Computed values

PtPrSb in F-43m, cubic by DFT (r2SCAN) -> heat of formation -1.27 eV/atom
Ti2MoGe in Fm-3m by DFT (r2SCAN) -> heat of formation -0.40 eV/atom
Cu4RbPoS2 in P4/mmm, tetragonal by DFT (r2SCAN) -> heat of formation -0.43 eV/atom
Sc2O3HF in Pm, monoclinic by DFT (r2SCAN) -> heat of formation -3.31 eV/atom
BaThB2O6 in R-3, rhombohedral by DFT (r2SCAN) -> heat of formation -3.24 eV/atom
MgRh2Si in Fm-3m by DFT (PBEsol) -> heat of formation -0.78 eV/atom
IrLaGe in P-6m2, hexagonal by DFT (PBE) -> heat of formation -0.78 eV/atom
NbP in Fm-3m by DFT (r2SCAN) -> heat of formation -0.71 eV/atom
CeLi2P2 in P-3m1, trigonal by DFT (r2SCAN) -> heat of formation -1.15 eV/atom
Bi3SI3 in P21/m, monoclinic by r²SCAN+rVV10 -> heat of formation -0.38 eV/atom
Zn2RbAs2H in I4mm, tetragonal by DFT (r2SCAN) -> heat of formation -0.34 eV/atom
TlAuPo in Pmma, orthorhombic by r²SCAN+rVV10 -> heat of formation -0.10 eV/atom
PaB12 in Fm-3m, cubic by DFT (r2SCAN) -> heat of formation -0.30 eV/atom
Cu2Si9P5 in Pmm2 by DFT (r2SCAN) -> heat of formation -0.13 eV/atom
Cs2KYF6 in Fm-3m by hybrid DFT (HSE06) -> heat of formation -3.46 eV/atom
TlPd in P6/mmm, hexagonal by DFT (PBEsol) -> heat of formation -0.23 eV/atom
TaHg4Cl6 in P-31m, trigonal by DFT (r2SCAN) -> heat of formation -0.98 eV/atom
Be2CaCl6 in C2/c, monoclinic by r²SCAN+rVV10 -> heat of formation -2.03 eV/atom
Ru3YSi2 in P6/mmm, hexagonal by DFT (r2SCAN) -> heat of formation -0.69 eV/atom
TaReS in P4/nmm by DFT (r2SCAN) -> heat of formation -0.47 eV/atom
Li8O3 in I4/mmm, tetragonal by DFT (r2SCAN) -> heat of formation -1.48 eV/atom
BiCa3F4 in P4/mmm, tetragonal by DFT (r2SCAN) -> heat of formation -3.43 eV/atom
Sr2AlSbO6 in P4/mmm by hybrid DFT (HSE06) -> heat of formation -2.54 eV/atom
niobium hemicarbide in P-3m1, trigonal by r²SCAN+rVV10 -> heat of formation -0.59 eV/atom [experiment: Nb2C (phase not stated): formation enthalpy = -185.8 kJ/mol (298 K)]